Calculated properties

When Ga4In4AsP7 (#6) is calculated with revTPSS (remark: doubtful: it includes the strain energy of another functional's geometry), the mixing energy relative to InGaAs2 and InGaP2 in the Amm2 structure is 0.928 meV/atom.